Computed values

| Compound | Symmetry | Functional | Remark | ΔE$_{mix}$ vs. Fm$\bar{3}$m KF and Fm$\bar{3}$m RbF [meV atom⁻¹] |
|---|---|---|---|---|
| Rb$_{2}$KF$_{3}$ | #15 | PBE | doubtful: it includes the strain energy of another functional's geometry | 6.719 |